First-principles data

[evGW0@r²SCAN] ZnSrBaF₆ in Imm2, #44: computed VBM–CBM gap = 8.6 eV
[r²SCAN] CdMgSe₂ in R3m, #160: theoretical density = 4.437 g/cm³, mean NN distance = 2.602 Å, a-axis lattice constant = 4.274 Å, lattice parameter c = 41.83 Å, mean Mg-site bond distance (CN = 4) = 2.590 Å
[AK13] K2NaLiSe2 in P-4m2: average high-frequency dielectric constant = 3.033, n∞ (orientational average) = 1.742, double refraction (ne − no) = -0.021
[N12-SX] Ga₄SrO₇ in C2/c, #15, +1.6% [001] uniaxial strain: computed VBM–CBM gap = 4.6 eV